DFT results

| crystal | symmetry | functional | result |
|---|---|---|---|
| monoclinic CuAl2Se3I | Cm, monoclinic | DFT (PBEsol) | magnetic moment 0.00 μB/atom |
| cubic Li2MgPb | Fm-3m, cubic | anisotropic Eliashberg theory in r²SCAN | superconducting temperature by anisotropic Eliashberg theory in r2SCAN 0.3 K |